Computed values

## C$_{28}$H$_{26}$Ge$_{2}$ (P$\bar{1}$, triclinic)
DFT-LDA results
remark: doubtful: it includes the strain energy of another functional's geometry
energy of formation: 0.06 eV per atom

## lanthanum copper antimonide LaCuSb (P6$_{3}$/mmc, hexagonal)
DFT (PBEsol) results
energy of formation: -0.81 eV per atom

## zinc gallium aluminum oxide Zn$_{2}$GaAl$_{3}$O$_{8}$ (Cm, monoclinic)
MACE-MPA-0 (machine-learned potential) results
energy of formation: -2.45 eV per atom

## ReMo$_{3}$SSe$_{7}$ (Pm, monoclinic)
vdW-DF2 results
energy of formation: -0.48 eV per atom